K₂Zn₁₃Se₁₄ [P4̄m2] / r²SCAN+rVV10 / formation energy: -0.86 eV/atom
Hf₄Cd₄InB₆ [P3m1] / r2SCAN / formation energy: -0.65 eV/atom
Fe₇Co₄Ga [P1̄] / r2SCAN / formation energy: -0.14 eV/atom
orthorhombic GeS [Pnma] / r²SCAN+D4 / formation energy: -0.27 eV/atom [measured: formation enthalpy = -69 kJ/mol, or -0.358 eV/atom (298 K)]